Bi2Se3 (P-3m1, trigonal) / HSE06+D3(BJ) / calculated band gap Eg 0.78 eV; vs expt.: Bi2Se3 (tetradymite type, R-3m): band gap 0.28 eV
ordered Cd0.2Mg0.8S0.8Se0.2 (I-4m2, tetragonal), -3% biaxial strain in the (110) plane / DFT-PBEsol / volume per atom 23.2 Å^3/atom